DFT results

compound; symmetry; system; theory; remark; result
amorphous In-Ga-Zn-O (In:Ga:Zn = 3:1:1); -; "O atom (bonded to 3 In and 1 Ga; 2.94 Å from the defect) at an O vacancy holding one H (charge -1; as H on metal; the missing O was bonded to 2 In and 2 Zn; nearest metals Zn at 1.9 Å, In at 2.2 Å, In at 2.3 Å, Zn at 2.3 Å and Zn at 3.0 Å)"; DFT (r2SCAN); "such values missed their lab check; a learned potential made the glass; it may ionize in a larger cell; metals trap two of the electrons, and in HSE06 such forms are almost never as stable as charge +1"; "oxygen-17 quadrupolar coupling C_Q -1.24 MHz; electric-field-gradient (EFG) asymmetry η 0.65"
beta-Ga2O3; C2/m; In on Ga's site next to interstitial Ga, in its lowest form at each charge; DD-r2SCAN; not checked against measurements; "V_rel (q = +3, EF = VBM) 18.3 Å3; trace of the relaxation volume tensor for q = +3, EF at the CBM 39.9 Å3; formation energy shift per percent of tensile biaxial (001) strain, q = +3, at EF = EV -165 meV/%; dE_f/dε (uniaxial stress ∥ [100], tensile ε > 0, q = +3, EF = E_VBM) -79 meV/%"
first transition state in the aqueous acid hydrolysis of the Ge-O bond of Ge(SiH3)3-OH (a cluster model of SiGe) with H3O⁺; -; "3 further explicit waters, etchant at 1 mol/L, associative path; at this point: Ge-O forms and H transfer"; ωB97M-V/SMD//B3LYP-D4; -; "Wiberg bond index of the Ge–O bond to the leaving group 0.61; partial charge on the central Ge from IAO population analysis 0.28 e; IAO charge on the leaving O -0.75 e"
amorphous InZnO_x (In/Zn = 1/2); -; O atom (bonded to 4 Zn at 1.88 to 2.12 Å), melt-quench model no. 3, without defects; HSE06 on r2SCAN geometries; "such values missed their lab check; a learned potential made the glass"; oxygen-17 quadrupolar coupling C_Q 2.25 MHz
initially clean, unterminated 4H-SiC(11-20) after adsorbing 18.6 nm⁻² of Cl; -; 1.07 nm² surface cell; r2SCAN+rVV10; a rebuilt layer, which a real surface needn't reach; "mean Bader charge on the unmodified surface, lifted Si bonded to 3 added Cl 2.76 e; mean q_Bader(Si) after modification, lifted surface Si bonded to 3 added Cl atoms 3.00 e; average length of the intact Si–C back bonds before surface modification (lifted surface Si bonded to 3 added Cl) 1.764 Å; ⟨d(Si–C)⟩ after modification (unbroken back bonds, lifted surface Si bound to 3 added Cl) 1.879 Å"
ZnSnO3 with an amorphous structure; -; reaction Zn-O + NH3 → Zn-NH2 + H-O of one molecule with one Zn-O bond, at one 1.96 Å bond picked for a low product, with the attacked Zn bonded to 4 O, and the leaving O to 3 Zn and 1 Sn at angles of 98°, 109° and 148° to the bond; transition-state theory on r2SCAN+rVV10; "not checked against measurements; a learned potential made the glass; other bonds change too; may be several orders of magnitude too high; the search is unsure in glasses with a metal; the attacked bond doesn't fully break; includes a lasting rearrangement of the glass; no tunnelling or back reaction"; log₁₀ of the pseudo-first-order rate constant per bond in s⁻¹, in equilibrium with gas at 1 bar and 25 °C -23.3
[Pb(C10H12N2O8)]2- in aqueous media; -; "roughly trigonal prismatic, singlet, ligand bound by 2 amine N and 4 carboxyl O; ligand, in any protonation state: ethylenediaminetetraacetate"; ωB97M-V/SMD//B3LYP-D4 with no outer waters; -; "E(HOMO) -8.788 eV; LUMO level (possibly a diffuse orbital) 0.842 eV; continuum-model energy of solvation -754.5 kJ mol⁻¹; magnitude of the dipole moment with the center of mass as origin 6.79 D"
amorphous InGaZnO4 quenched at 270 K/ps; -; hydroxyl's O at interstitial H (charge +1); r2SCAN with a full core hole; "such values missed their lab check; a learned potential made the glass; some sites include a lasting rearrangement of the glass"; "mean O K-edge absorption onset over the 6 sites bonded to 1 In, 1 Ga and 1 Zn (cross-section threshold 0.25 Mb, 1 eV broadening, calibrated to the measured ZnO peak) 533.79 eV; average O K-edge XAS onset for the 6 atoms with 1 In and 2 Zn nearest neighbors (σ_abs = 0.25 Mb, 1 eV broadening, calibrated against the measured peak of ZnO) 533.42 eV; O K-edge NEXAFS centroid position (528 to 548 eV, broadened by 1 eV, energy axis calibrated on the experimental ZnO peak, mean of 36 absorbing sites) 539.41 eV; lowest O K-edge XAS centroid among 36 sites (528–548 eV window, 1 eV broadening, aligned to the experimental peak of ZnO) 538.82 eV; highest O K-edge XAS centroid among 36 sites (528–548 eV window, 1 eV broadening, aligned to the experimental peak of ZnO) 539.99 eV; 1σ width of the distribution of O K-edge spectral centroids over 36 absorbing sites 0.28 eV"